Computed values

AlInO₄Zn (space group #74) by LDA -> computed E_gap 2.14 eV